DFT results

1. gaseous InMe2: ωB97M-V//PBE0-D3(BJ) ground-state spin multiplicity, M = 2S + 1 2
2. gaseous VF: ωB97M-V//PBE0-D3(BJ) ground-state spin multiplicity, M = 2S + 1 5
3. gaseous Zr(NMe2)3⁻, anion of: tris(dimethylamido)zirconium: ωB97M-V//ωB97X-D3(BJ) (remark: more diffuse functions might bind the anion more) spin multiplicity of the lowest electronic state 1
4. gaseous RuBr2(CO), name: dibromo(carbonyl)ruthenium: ωB97M-V//ωB97X-D3(BJ) spin multiplicity of the lowest electronic state 3